Computed values

PBE+D3(BJ) predicts that a Bi substitutional on Sn (site 1 of 2) in monoclinic GeN4SiSn (space group Pm, monoclinic) (1/4 substitution) (remark: doubtful: it includes the strain energy of another functional's geometry) has a substitution energy of 2.9 eV. PBE+rVV10L predicts that a Sb substitutional on Zr in trigonal SeTe3WZr (space group P3m1, trigonal) (1/4 substitution) (remark: doubtful: it includes the strain energy of another functional's geometry) has a substitution energy of 3.3 eV. PET-OMat-S (machine-learned potential) gives Pb substituting for Ag in SmAgCu4 (space group F-43m) (1 in 4) (remark: not the ground state) a substitution energy of -0.1 eV. DFT (PBEsol) gives Hf substituting for Sc in ScInN2 (space group R-3m) (1 in 7) (remark: doubtful) a substitution energy of 0.9 eV. DFT (PBE) predicts that a N substitutional on C in hexagonal CInNbTi (space group P-6m2, hexagonal) (1/8 substitution) has a substitution energy of -1.1 eV. DFT (PBEsol) gives an Al substitutional on Si (site 1 of 4) in trigonal C5Si4Sn (space group P3m1, trigonal) (1/16 substitution) (remark: doubtful) a substitution energy of 1.1 eV. DFT (PBEsol) gives a C substitutional on N in wurtzite boron nitride (1-in-18 doping, with -0.75% equibiaxial strain parallel to (0001)) a substitution energy of 4.7 eV. DFT (LDA) gives Ba substituting for Rb in RbAgF3 (space group I4/mcm) (1 in 6) (remark: doubtful: it includes the strain energy of another functional's geometry) a substitution energy of -4.1 eV.